1. elementary step CH3CN* → CH2CN* + H* at the Al/Co-terminated (110) surface of CoAl: RPBE//rev-vdW-DF2 activation barrier from the adsorbed reactant 1.51 eV, energy of the transition state relative to the gas-phase reactant 0.34 eV
2. reaction Ti(CH3CH(CH3)O)4* → Ti(CH3CH(CH3)O)3(CH3C(CH3)O)* + H* on Al-terminated γ-TiAl(110): optB88-vdW//rev-vdW-DF2 (remark: the same calculation in rev-vdW-DF2 missed its lab check) activation barrier from the adsorbed reactant 1.70 eV, energy of the transition state relative to the gas-phase reactant -1.87 eV
3. the reaction MoN(CO)2* → Mo(CO)2* + N* on Mo(110): RPBE//rev-vdW-DF2 activation barrier from the adsorbed reactant 0.79 eV
4. elementary step CH3CHC* + * → CH2CHC* + H* on Al3Ta(110) with Al termination: rev-vdW-DF2 (remark: this method missed its lab check) activation barrier from the adsorbed reactant 1.36 eV
5. splitting of RhCl(PF3)2* into RhCl(PF3)* and PF3* on the (111) face of rhodium with preadsorbed chlorine at 6.4 × 10¹⁴ cm⁻², slab cell with a surface area of 1.57 nm²: RPBE//rev-vdW-DF2 (remark: the saddle has no imaginary mode on a rigid slab; the saddle is mainly another motion than the bond's breaking; the reactant is unbound in this method, so this means little) activation barrier from the adsorbed reactant 1.30 eV
6. H loss from Ta(NH3)I5* to give Ta(NH2)I5* and H* on the N-terminated (10-11) facet of epsilon-TaN: RPBE//rev-vdW-DF2 (remark: further bonds break past the saddle) activation barrier from the adsorbed reactant 0.35 eV
7. reaction Al(Me-amd)(CH3)* → Al(CH3)* + Me-amd* on Al-terminated θ-CuAl2(001), Me-amd: N,N'-dimethylacetamidinate: rev-vdW-DF2 (remark: this method missed its lab check) activation barrier from the adsorbed reactant 0.54 eV
8. elementary step CH2CH* → C2H2* + H* at the Al/Rh-terminated (110) surface of RhAl: rev-vdW-DF2 (remark: this method missed its lab check) activation barrier from the adsorbed reactant 0.69 eV
9. decomposition CH3C(O)CHC(CH2)O* → CH3C(O)CHCCH2* + O* over Si-terminated PtSi(011), indexed with b < a < c: RPBE//rev-vdW-DF2 activation barrier from the adsorbed reactant 1.09 eV
10. elementary step AlCl3I* → AlCl3* + I* at the Al/Sc-terminated (111) surface of Al3Sc: r2SCAN+rVV10//rev-vdW-DF2 (remark: the same calculation in rev-vdW-DF2 missed its lab check) activation barrier from the adsorbed reactant 0.19 eV
11. the reaction SiH2* → SiH* + H* on Ru(10-11): rev-vdW-DF2 (remark: this method missed its lab check) activation barrier from the adsorbed reactant 0.05 eV
12. cleavage of hydrogen from surface-bound CH2CH, with C2H2 and H both staying adsorbed, on C54-TiSi2(111) terminated by silicon: rev-vdW-DF2 (remark: this method missed its lab check) activation barrier from the adsorbed reactant 0.66 eV
13. dissociation of adsorbed MoO(OH) into adsorbed MoO and OH on the Si-terminated Mo5Si3(110) surface: optB88-vdW//rev-vdW-DF2 (remark: the same calculation in rev-vdW-DF2 missed its lab check; only an estimate, as no saddle converged) activation barrier from the adsorbed reactant 0.45 eV
14. splitting of surface-bound HCN into surface-bound CH and one nitrogen adatom on the nickel/silicon-terminated (010) face of NiSi (b the shortest axis, c the longest): optB88-vdW//rev-vdW-DF2 (remark: the same calculation in rev-vdW-DF2 missed its lab check) activation barrier from the adsorbed reactant 1.10 eV, energy of the transition state relative to the gas-phase reactant -0.65 eV
15. surface reaction IrH(PF3)2_ads → Ir(PF3)2_ads + H_ads on single-crystal Ir(111): RPBE//rev-vdW-DF2 activation barrier from the adsorbed reactant 0.21 eV
16. surface reaction SiClN(C(CH3)(NCH3))(CH3)(ads) → SiN(C(CH3)(NCH3))(CH3)(ads) + Cl(ads) on CoSi2(111) with Si termination: RPBE//rev-vdW-DF2 activation barrier from the adsorbed reactant 1.24 eV
17. the reaction CH4* → CH3* + H* on Si-terminated tetragonal WSi2(112): r2SCAN+rVV10//rev-vdW-DF2 (remark: the same calculation in rev-vdW-DF2 missed its lab check) activation barrier from the adsorbed reactant 1.41 eV, energy of the transition state relative to the gas-phase reactant 1.27 eV
18. SiI transfer from adsorbed cyclo[C(CH2CH3)(SiI)CHCHCHCH] to the Ru/Si-terminated (110) surface of CsCl-type RuSi to leave adsorbed EtCp: r2SCAN+rVV10//rev-vdW-DF2 (remark: the same calculation in rev-vdW-DF2 missed its lab check) activation barrier from the adsorbed reactant 0.72 eV
19. the reaction HCHO* → CH2* + O* on Si-terminated tetragonal MoSi2(112): optB88-vdW//rev-vdW-DF2 (remark: the same calculation in rev-vdW-DF2 missed its lab check; the surface itself rearranges) activation barrier from the adsorbed reactant 0.83 eV, energy of the transition state relative to the gas-phase reactant -0.99 eV
20. elementary step CH3CH(CH3)CH3* → CH3CH(CH2)CH3* + H* at the Al/Ni-terminated (110) surface of NiAl: r2SCAN+rVV10//rev-vdW-DF2 (remark: the same calculation in rev-vdW-DF2 missed its lab check) activation barrier from the adsorbed reactant 1.34 eV, energy of the transition state relative to the gas-phase reactant 0.95 eV
21. the reaction CH3C(O)NCH* → CH3C(O)N* + CH* on Ni(111): RPBE//rev-vdW-DF2 activation barrier from the adsorbed reactant 1.11 eV
22. cyclo[CH(SiH)CHCHCHCH]* → Cp(ads) + SiH* on the Co/Si-terminated (100) surface of CoSi: r2SCAN+rVV10//rev-vdW-DF2 (remark: the same calculation in rev-vdW-DF2 missed its lab check; the slab's lower magnetic state isn't used) activation barrier from the adsorbed reactant 0.86 eV
23. surface reaction CH3CCH2_ads → CH2CCH2_ads + H_ads on single-crystal Cu(111): RPBE//rev-vdW-DF2 activation barrier from the adsorbed reactant 1.15 eV
24. the reaction CH3CHCH2* → CH3CHCH* + H* on Al-terminated RuAl(100): r2SCAN+rVV10//rev-vdW-DF2 (remark: the same calculation in rev-vdW-DF2 missed its lab check) activation barrier from the adsorbed reactant 1.05 eV, energy of the transition state relative to the gas-phase reactant 0.33 eV
25. reaction SiClI* → SiI* + Cl* on Si-terminated ZrSi2(021) (axes c < a < b): rev-vdW-DF2 (remark: this method missed its lab check; the saddle is mainly another motion than the bond's breaking) activation barrier from the adsorbed reactant 0.22 eV
26. reaction Ti(Cp)* → Ti(cyclo[CCHCHCHCH])* + H* on Si-terminated TiSi(210) (axes b < c < a): optB88-vdW//rev-vdW-DF2 (remark: the same calculation in rev-vdW-DF2 missed its lab check; the barrier may be too low, as DFT didn't follow the whole path) activation barrier from the adsorbed reactant 1.05 eV
27. the reaction CH3CH* → CH3C* + H* on Si-terminated Mo3Si(110): rev-vdW-DF2 (remark: this method missed its lab check) activation barrier from the adsorbed reactant 0.41 eV
28. SiHCl2_ad → SiCl2_ad + H_ad on RhSi(011) (MnP-type, Si-terminated, axes b < a < c): r2SCAN+rVV10//rev-vdW-DF2 (remark: the same calculation in rev-vdW-DF2 missed its lab check) activation barrier from the adsorbed reactant 0.39 eV
29. decomposition of adsorbed Ti(CH3CH(CH2)CH3)Br3 into adsorbed TiBr3 and adsorbed CH3CH(CH2)CH3 on the Al-terminated (110) surface of Al3Ti: RPBE//rev-vdW-DF2 activation barrier from the adsorbed reactant 0.31 eV
30. the reaction CH2OH* → CH2* + OH* on Si-terminated NbSi2(10-12): rev-vdW-DF2 (remark: this method missed its lab check) activation barrier from the adsorbed reactant 0.76 eV
31. formation of CH3* and NH2* from CH3NH2* on the Mo/N-terminated (001) facet of β-phase Mo2N: RPBE//rev-vdW-DF2 activation barrier from the adsorbed reactant 2.33 eV, energy of the transition state relative to the gas-phase reactant 1.58 eV